CSi3 (space group Pmmn, No. 59); DFT-r2SCAN; a: 3.417 Å; unit-cell parameter b: 7.000 Å; lattice parameter c: 4.947 Å; density: 2.701 g/cm3; mean NN distance: 1.929 Å; ⟨dNN⟩ for Si: 1.936 Å
Pd2CuIn (space group P3m1), Li substituting for Pd (next to 3 In and 9 Pd), 25% Li; DFT-r2SCAN; a: 2.949 Å; lattice parameter c: 8.543 Å; doped-site bond distance d_avg, averaged over the 12 nearest neighbours: 2.882 Å; relative change in volume per atom: 1.258 %
La6AuGa (space group C2/m, No. 12), substitutional Li impurity at the Au site, substitution level 1/4; DFT-r2SCAN (remark: doubtful: the cells may differ in a second way, such as a distortion that only some of them made, so their differences needn't come from the stated change); a: 7.609 Å; unit-cell parameter b: 7.654 Å; lattice parameter c: 9.535 Å; relative change in volume per atom: 2.806 %
Ge3Si3N8 (space group Cc, No. 9); DFT-r2SCAN; a: 7.998 Å; unit-cell parameter b: 13.85 Å; lattice parameter c: 5.766 Å; density: 4.309 g/cm3; mean NN distance: 1.755 Å; lattice parameter β (conventional cell): 90.60 degrees
WC-type RuB, substitutional N impurity at the B site, x_N = 25%; DFT-r2SCAN; a: 2.892 Å; lattice parameter c: 2.777 Å; doped-site bond distance d_avg, averaged over the 6 nearest neighbours: 2.161 Å; relative change in volume per atom: -0.319 %
La3Ru2Sn7 (space group P2/m, No. 10); DFT-r2SCAN; a: 4.720 Å; unit-cell parameter b: 4.714 Å; lattice parameter c: 14.19 Å
Ga8P3As3Sb2 (space group Amm2, No. 38), substitutional Si impurity at the Ga site (next to 4 P), substitution level 1/16; DFT-PBEsol; a: 4.046 Å; unit-cell parameter b: 8.112 Å; lattice parameter c: 22.30 Å; doped-site bond distance d_avg, averaged over the 4 nearest neighbours: 2.310 Å; relative change in volume per atom: -0.463 %
TaFe4Au (space group F-43m, No. 216); DFT-r2SCAN; a: 6.853 Å
Sb4S3SeTe2 (space group Cm), Si substituting for Sb (next to 6 Te), 1 in 12; rVV10; a: 7.156 Å; unit-cell parameter b: 4.075 Å; lattice parameter c: 19.41 Å; doped-site bond distance d_avg, averaged over the 6 nearest neighbours: 2.961 Å; relative change in volume per atom: -1.027 %
YS2 (space group C2/m, No. 12); DFT-HSE06; a: 8.796 Å; unit-cell parameter b: 4.295 Å; lattice parameter c: 7.286 Å; density: 3.710 g/cm3; mean NN distance: 2.505 Å; lattice parameter β (conventional cell): 95.50 degrees; vs observed: YS2 (phase not stated): density 4.25 g/cm³
In5Ga2As3Sb4 (space group Cm, No. 8); DFT-r2SCAN; a: 7.655 Å; unit-cell parameter b: 4.420 Å; lattice parameter c: 25.44 Å
NiAlGe (space group F-43m, No. 216); DFT-r2SCAN; a: 5.591 Å